Calculated properties

Ni (Fm-3m), Cl migration by the interstitial mechanism, ferromagnetic, at the highest saddle for diffusion in three dimensions, Cl next to 4 Ni | RPBE (remark: rough, from a coarse k-mesh) | defect relaxation volume: 23.5 Å3
niobium metal (Nb) (Im-3m), Cl substituting for Nb in an off-center position | GGA-PBEsol (remark: not checked against measurements) | formation energy relative to the most stable Cl site: 0.17 eV
α-cristobalite SiO2(101) slab with single (Q3) silanols at a coverage of 4.9 nm⁻², O atom (in C6H20HfN3O3Sn; bonded to Hf and Sn; accepting an H bond from O) of the adsorbed product of the step Sn-O-H* + Hf(NMe2)4 → Sn-O-Hf(NMe2)3* + HNMe2 (earlier: SnCl4 binds at O-H and loses Cl as HCl, then H2O replaces the grafted group's Cl with OH, releasing HCl (three times)), coverage 0.61 per nm² | HSE06 ΔSCF on r2SCAN+rVV10 geometries (remark: its lab check passed, but had no case like this; the product may have lower forms) | BE(O 1s) relative to E_vac of the surface prior to adsorption (single-line experimental calibration): 535.88 eV | O 1s BE shift from the substrate signal: -2.07 eV
bulk GaAs (F-43m) in which S substitutes for 6.25% of the As (N_S = 1.4×10²¹ cm⁻³), periodic array of neutral dopants, at the undoped r2SCAN lattice, no spin-orbit coupling | LAK on r2SCAN geometries (remark: not checked against measurements) | dopant scattering strength for electrons 0.41 eV from the band edge at scattering vector 1.11 Å⁻¹, as rms matrix element times cell volume: 52 eV Å³
amorphous In-Ga-Zn oxide (In:Ga:Zn = 4:2:3), O atom (bonded to 3 In; 2.89 Å from the defect) at interstitial H (charge +1; as a hydroxyl; nearest metals Zn at 2.4 Å, In at 2.4 Å, In at 2.7 Å, In at 2.8 Å and In at 3.0 Å) | r2SCAN meta-GGA (remark: such values missed their lab check; a learned potential made the glass) | ¹⁷O QCC (C_Q): 3.91 MHz | asymmetry parameter of the nuclear quadrupole interaction: 0.85
diniobium nitride (Nb2N) (P-31m), Al_N, the lowest of the inequivalent sites, rich limits set by the pure elements or spontaneous vacancies, ignoring other compounds | RPBE on r2SCAN geometries (remark: not checked against measurements) | solution energy of Al under Nb-rich conditions, relative to bulk Al: 3.43 eV | solution energy of Al under N-rich conditions, relative to bulk Al: 5.87 eV
clean Ir(111) surface, C atom (bonded to H and 2 C, and to Ir of the surface; one of 6 alike) of intact adsorbed benzene, coverage 0.98 per nm² | r2SCAN ΔSCF on r2SCAN+rVV10 geometries (remark: not checked against measurements) | core-level C 1s binding-energy shift (relative to C bonded to H and 2 C in gaseous C6H6, after adding the adsorbate-free surface's work function): -0.51 eV | initial-state part of the C 1s shift (relative to C bonded to H and 2 C in gaseous C6H6, after adding the adsorbate-free surface's work function): 2.34 eV | final-state (screening) part of the C 1s shift (relative to C bonded to H and 2 C in gaseous C6H6, after adding the adsorbate-free surface's work function): -2.85 eV
amorphous hydrogenated silicon with 10 at.% hydrogen content (simulated as H12Si108), one H2O molecule, at one cell's bottleneck, in a ring of 16 Si atoms, centred 1.42 Å from the nearest atom of the undisturbed glass, closest contact H to H 1.39 Å, at the transition state | r2SCAN+rVV10 (remark: a learned potential made the glass; for the intact gas, which may also react with the glass; one of the path's saddles is unconfirmed, so the barrier may be too low) | harmonic wavenumber ν̃ of the 7th highest guest mode in a rigid glass matrix: 280 cm-1 | harmonic wavenumber ν̃ of the 8th highest guest mode in a rigid glass matrix: 210 cm-1
disordered RuO2 adlayer on Ru(0001) with surface OH coverage of 3.8 per nm² (model of native RuOx on Ru), reaction [C2H3O2]* + Ru(tmm)(CO)3 → [C2H3O2]Ru(tmm)(CO)2* + CO (Ru(tmm)(CO)3 = tricarbonyl(trimethylenemethane)ruthenium) at a full inhibitor layer of acetic acid (bound by AcOH + OH* → C2H3O2* + H2O; 3.8 per nm²), 1.57 nm² cell | optB88-vdW//r2SCAN+rVV10 (remark: not checked against measurements; an unconfirmed saddle; its electronic state is in doubt; one patch of a glass that a learned potential made) | transition-state energy relative to the separated reactants: 0.96 eV | barrier height measured from the adsorbed state: 1.98 eV
PtSi (Pnma), free-standing 1.12 nm thick (100) film, 16 atomic layers, both faces Si-terminated and cut 0.96 Å above the next Pt layer | r2SCAN meta-GGA | relaxed interlayer distance between layers 1 and 2 from the top: 0.826 Å | relaxed interlayer distance between layers 2 and 3 from the top: 0.142 Å | relaxed interlayer distance between layers 3 and 4 from the top: 0.826 Å
TiN (100), bare, reaction Ru(chd)(CO)3 → C9H7O3Ru* + H* (by C-H scission, on the surface's metal atoms; Ru(chd)(CO)3 = tricarbonyl(1,3-cyclohexadiene)ruthenium) at a full inhibitor layer of butanethiol (bound by BuSH → C4H9S* + ½ H2; 5.6 per nm²), 1.78 nm² cell, gas at 10 Pa | transition-state theory on optB88-vdW//r2SCAN+rVV10 (remark: not checked against measurements; from a constrained structure, not a true saddle; the inhibitors move aside, over an unknown barrier; the reference layer relaxed to a lower form; with estimated vibrations) | log10 of the probability of reaction per gas-surface collision at 250 °C: -53.6
a-InGaZnO4 obtained at a quenching rate of 270 K ps⁻¹, In atom (bonded to 6 O; to 5 O without the defect; 2.63 Å from the defect) at interstitial H (charge -1; as a hydroxyl; nearest metals Zn at 2.6 Å, In at 2.6 Å, In at 2.7 Å, Ga at 3.0 Å and In at 3.4 Å) | HSE06 on r2SCAN geometries (remark: such values missed their lab check, which had only other elements; a learned potential made the glass; metals trap two of the electrons, and in HSE06 such forms are almost never as stable as charge +1) | ¹¹⁵In nuclear quadrupole coupling constant (C_Q): 66 MHz
reaction H2* → 2 H* on Si-terminated CoSi2(111) precovered with 16.1 Si per nm², 1.12 nm² cell | optB88-vdW//rev-vdW-DF2 (remark: the same calculation in rev-vdW-DF2 missed its lab check on clean surfaces' barriers) | activation energy (Ea) relative to the adsorbed reactant state: 0.82 eV | reverse barrier height, Eb,rev, from products at infinite separation on the surface: 1.58 eV | transition-state energy relative to the gas-phase reactant: 0.77 eV
LaRu3Si2 (P6/mmm), r2SCAN structure | r2SCAN with spin–orbit coupling + Boltzmann transport with a constant relaxation time (remark: the same calculation in r2SCAN missed its lab check on Hall coefficients for a constant mean free path; the mean Hall coefficient's sign depends on the scattering that is assumed; so anisotropic that a polycrystal's value can lie far from the mean) | ordinary RH (B ∥ a, B → 0, 295 K): 7.94 ×10⁻¹⁰ m³/C | low-field ordinary Hall coeff. (295 K, B ∥ c, n-type negative): -12.1 ×10⁻¹⁰ m³/C | directional mean of the ordinary Hall coefficient for ωcτ ≪ 1 at 295 K (RH < 0 for electrons): 1.26 ×10⁻¹⁰ m³/C
F⁻ formation from gaseous C2F3Br by electron-induced ion-pair dissociation, leaving CF2CBr⁺, parent molecule: bromotrifluoroethylene | B2GP-PLYP-D3(BJ)//ωB97X-D3(BJ) (remark: not checked against measurements; a ground state's spin is unsure) | minimum energy thermochemically required for the reaction at 0 K: 10.78 eV
ScAl7N8 (Cm), Ag on Sc's site, an ordered alloy | HSE06 hybrid DFT | closest silver–nitrogen distance, charge state +4: 2.09 Å | displacement of Ag from the lattice site in charge state +4: 0.71 Å | closest silver–nitrogen distance, charge state +1: 2.11 Å | displacement of Ag from the lattice site in charge state +1: 0.04 Å | closest silver–nitrogen distance, charge state 0: 2.10 Å | displacement of Ag from the lattice site in charge state 0: 0.08 Å
Si(100)-(2×1), with one H on each dimer atom, after replacing 1.7 H per nm² by I, removal of one surface atom as SiI(g), 1.18 nm² cell | r2SCAN+rVV10 (remark: not checked against measurements; an upper bound) | E_rem, lowest value among the sites found, any ligands sourced from the surface: 6.41 eV
surface reaction SiBr2N(CH3)2(a) → N(CH3)2(a) + SiBr2(a) on ZrSi2(021) terminated by Si (cell with c < a < b) | rev-vdW-DF2 (remark: not checked against measurements) | ΔE of reaction with adsorbates at infinite separation: -0.62 eV
FeCl⁻ + CO channel of dissociative attachment to FeCl(CO) in the gas phase | CCSD(T)//ωB97X-D3(BJ) (remark: not checked against measurements) | minimum energy thermochemically required for the reaction at 0 K: -0.08 eV
elementary step cyclo[CH2CH2CH2CH2CH2CH2]* → cyclo[CH2CH2CH2CH2CH2CH]* + H* on the Rh(211) surface | r2SCAN+rVV10//rev-vdW-DF2 (remark: the same calculation in rev-vdW-DF2 missed its lab check; the slab's lower magnetic state isn't used) | activation energy (Ea) relative to the adsorbed reactant state: 0.41 eV | transition-state energy relative to the gas-phase reactant: -0.57 eV
the gas-phase dissociative electron attachment e⁻ + TeOBr → TeBr + O⁻ | B2GP-PLYP-D3(BJ)//ωB97X-D3(BJ) (remark: not checked against measurements) | minimum energy thermochemically required for the reaction at 0 K: 2.09 eV
ZrO2 in the tetragonal P42/nmc structure with Gd replacing 6.25% of the cations, charge-balanced by vacancies on 1.56% of the O sites, clamped to the polar phase's (001) plane at +2% biaxial strain, in its own lowest orientation, one quasi-random Zr30Gd2O63 cell | r2SCAN+rVV10 (remark: the tetragonal cell is distorted, and is tetragonal only on average) | average Born effective charge of Gd: 4.03 e | average Born effective charge of Zr: 5.31 e | average Born effective charge of O: -2.66 e
free pair of neutral potassium and silver atoms, lowest electronic state found, classical scattering by the repulsive part of the potential, K striking Ag at rest, by laboratory energy | scalar-relativistic r2SCAN (remark: not checked against measurements) | nuclear contribution to the stopping cross section at 136 eV: 217 eV Å² | nuclear contribution to the stopping cross section at 409 eV: 395 eV Å² | nuclear contribution to the stopping cross section at 1362 eV: 716 eV Å² | nuclear contribution to the stopping cross section at 4087 eV: 1060 eV Å²
osmium (Os) (P6_3/mmc), free-standing [2-1-10] nanowire (d = 1.53 nm), 36 atoms per repeat | RPBE on rescaled r2SCAN geometries (remark: this method missed its lab check on elements' work functions) | work function: 4.89 eV
aqueous cleavage of the Si-O bond of Si(C2H5)(OH)2-OSiH3 (a cluster model of a low-k film or a silane's monolayer) by F⁻, 3 further explicit waters, etchant at 1 mol/L, associative path | B3LYP-D4/C-PCM (remark: this method missed its lab check) | free energy rise between the two structures that determine the ωB97M-V barrier (25 °C): 83.5 kJ/mol
fluorinated bixbyite In2O3(111), with 10.1 F per nm², surface In atom (bonded to 2 F and 4 O; 2.1 Å below the surface's top heavy atom; one of 7 alike) | r2SCAN+rVV10 (remark: one of several forms of this termination) | distance from In to its nearest bonded F neighbour: 2.15 Å | In-F bond length (max): 2.16 Å | distance from In to its nearest bonded O neighbour: 2.17 Å | In-O bond length (max): 2.28 Å
Σ5 (310)[001] symmetric tilt CSL boundary in L1₂ Al3Sc with Sc substituted by P, substituting for Sc 2.9 Å from the boundary plane, one solute atom per 1.06 nm² | r2SCAN meta-GGA (remark: not checked against measurements; the solute relaxes over 1 Å off that site) | energy change on moving the solute from a substitutional site in bulk Al3Sc to the segregation site: -1.13 eV
freestanding (111)-oriented HfO2 thin film 5 cation layers thick, cut from the ferroelectric orthorhombic Pca2_1 phase, polar axis c, with 1 HCl taken up on each face per 45 Å² cell | r2SCAN+rVV10 (remark: not checked against measurements) | layer-resolved ECoN, cation layer 1 from the positive (P+) polar surface: 6.0 | layer-resolved ECoN, cation layer 2 from the positive (P+) polar surface: 6.6 | layer-resolved ECoN, cation layer 3 from the positive (P+) polar surface: 6.6 | layer-resolved ECoN, cation layer 4 from the positive (P+) polar surface: 6.5 | layer-resolved ECoN, cation layer 5 from the positive (P+) polar surface: 6.0
amorphous multicomponent oxide with In, Ga and Zn cations in a mole ratio of 1:1:2, O atom (bonded to 1 In, 1 Ga and 2 Zn; 2.95 Å from the defect) at interstitial H (charge -1; as H on metal; nearest metals Zn at 1.7 Å, Zn at 1.8 Å, Ga at 2.2 Å, Zn at 2.9 Å and Zn at 3.1 Å) | r2SCAN meta-GGA (remark: not checked against measurements; a learned potential made the glass; usually not the lowest form at this charge; includes a lasting rearrangement of the glass; without the cell's charged background, about 0.2 eV higher per unit of positive charge; with the core hole its sign may differ) | initial-state ΔBE(O 1s) vs. the O mean in the defect-free film: 0.20 eV | initial-state contribution to the O 1s binding energy shift, referenced to the same atom with no defect present: 0.00 eV
tantalum trialuminide (TaAl3) (I4/mmm), (110) surface plane, D022 structure, 16.3 Å slab, relaxed in the 1×1 cell, cut between atomic planes 1.36 Å apart, with Al outermost on one side and Ta and Al on the other, on the side cut with Al outermost, for the Al atom 1.04 Å below the outermost atom | r2SCAN meta-GGA | outward relaxation relative to the bulk-terminated position: 0.20 Å | in-plane displacement from the bulk position: 0.00 Å | Bader charge: 0.49 e | d_min(Al-Ta): 2.717 Å
perovskite SrTiO3 with 1 Sc for Ti and 1 interstitial H in 4 formula units, lowest arrangement found, stress-free, space group P1, pseudocubic axes a ≤ b ≤ c, single domain at 0 K and fixed strain | r2SCAN+rVV10 with PBEsol's Born charges and ε∞ (remark: this method missed its lab check; the cell is polar, so this may be a frozen ferroelectric's response; omits the quantum motion that keeps real SrTiO3 non-polar) | b-axis relative permittivity between −1 and +1 MV/cm: 108 | electric-field-induced polarisation at 1 MV/cm along the stiffer of +b and −b: 9.13 μC cm⁻² | b-axis energy storage density (ESD) at 1 MV/cm in the stiffer sense: 3.39 J/cm³ | P(1 MV/cm) − P(0) along the softer sense of b: 9.75 μC cm⁻² | b-axis energy storage density (ESD) at 1 MV/cm in the softer sense: 3.54 J/cm³
the gas-phase dissociative electron attachment e⁻ + SiH3(NHtBu) → SiH3⁻ + NHtBu | B2GP-PLYP-D3(BJ)//ωB97X-D3(BJ) (remark: not checked against measurements) | minimum energy thermochemically required for the reaction at 0 K: 2.84 eV